Calculated properties

[harmonic transition-state theory on RPBE//rev-vdW-DF2] the reaction Rh(C2H4)2(acac)* → Rh(C2H4)(acac)* + C2H4* on Rh(211) precovered with 7.3 CO per nm², 1.78 nm² cell, acac: acetylacetonate (remark: the barrier may be far too high, as the path may not begin at the reactant's lowest pose; a lower path may have been missed; DFT didn't follow the whole path; may be too fast, as any rise to the separated fragments isn't counted): log10 γ (reaction probability per gas-phase collision with the surface, no blocking by the layer, 300 °C) = -43.0
[harmonic transition-state theory on optB88-vdW//rev-vdW-DF2] reaction Rh(CH2CHCH2)(CO)2* → Rh(CH2CHCH2)(CO)* + CO* on Si-terminated MnP-type RhSi(011) (axes b < a < c) precovered with 12.6 H per nm², 1.58 nm² cell (remark: the same calculation in rev-vdW-DF2 missed its lab check on clean surfaces' barriers; the surface itself rearranges; the layer rearranges into a higher form than its reference, and a lower one may exist; no saddle was found on the path; may be too fast, as any rise to the separated fragments isn't counted): log10 γ (reaction probability per gas-phase collision with the surface, no blocking by the layer, 300 °C) = -3.3
[harmonic transition-state theory on r2SCAN+rVV10//rev-vdW-DF2] reaction SiHCl3* → SiHCl2* + Cl* on Si-terminated Mo3Si(110) precovered with 3.7 PF3 per nm², 1.35 nm² cell (remark: the same calculation in rev-vdW-DF2 missed its lab check on clean surfaces' barriers; a lower path, on which other bonds change too, may exist; any barrier to entering the layer is left out): log10 γ (reaction probability per gas-phase collision with the surface, no blocking by the layer, 300 °C) = -5.8
[harmonic transition-state theory on RPBE//rev-vdW-DF2] the reaction CH3CH2I* → CH3CHI* + H* on Ir(111) precovered with 11.6 F per nm², 1.03 nm² cell (remark: any barrier to entering the layer is left out): log10 γ (reaction probability per gas-phase collision with the surface, no blocking by the layer, 300 °C) = -5.3
[harmonic transition-state theory on RPBE//rev-vdW-DF2] the reaction (CH3)3CNH2* → CH3C(CH2)(CH3)NH2* + H* on Ru(0001) precovered with 2.9 CH2CHCH2 per nm², 1.02 nm² cell (remark: any barrier to entering the layer is left out; may be too fast, as any rise to the separated fragments isn't counted): log10 γ (reaction probability per gas-phase collision with the surface, no blocking by the layer, 300 °C) = -19.2
[harmonic transition-state theory on rev-vdW-DF2] conversion of surface-bound HCOOH to surface-bound COOH and one H adatom on Mo(110) with acac preadsorbed at an areal density of 2.3 nm⁻², 1.75 nm² cell, acac: acetylacetonate (remark: this method missed its lab check on clean surfaces' barriers; the layer has a lower arrangement that the search missed; any barrier to entering the layer is left out; the saddle is mainly another motion than the bond's breaking): log10 γ (reaction probability per gas-phase collision with the surface, no blocking by the layer, 300 °C) = 0.0
[harmonic transition-state theory on rev-vdW-DF2] the reaction AlCl3* → AlCl2* + Cl* on Al-terminated RuAl(100) precovered with 2.5 Me-amd per nm², 1.61 nm² cell, Me-amd: N,N'-dimethylacetamidinate (remark: this method missed its lab check on clean surfaces' barriers; the barrier may be too high, as the path starts above the reactants' lowest state; the saddle has no imaginary mode on a rigid slab; may be too fast, as any rise to the separated fragments isn't counted): log10 γ (reaction probability per gas-phase collision with the surface, no blocking by the layer, 300 °C) = 0.0
[harmonic transition-state theory on r2SCAN+rVV10//rev-vdW-DF2] the reaction HCl* → Cl* + H* on Si-terminated IrSi(011) (axes b < a < c) precovered with 5.1 OH per nm², 1.57 nm² cell (remark: the same calculation in rev-vdW-DF2 missed its lab check on clean surfaces' barriers; any barrier to entering the layer is left out): log10 γ (reaction probability per gas-phase collision with the surface, no blocking by the layer, 300 °C) = -0.1
[harmonic transition-state theory on rev-vdW-DF2] reaction H2* → 2 H* on Si-terminated tetragonal WSi2(112) precovered with 8.0 Cl per nm², 1.24 nm² cell (remark: this method missed its lab check on clean surfaces' barriers; the layer has a lower arrangement that the search missed; the surface itself rearranges; may include a further rebuilding of the surface; the saddle is mainly another motion than the bond's breaking): log10 γ (reaction probability per gas-phase collision with the surface, no blocking by the layer, 300 °C) = -6.9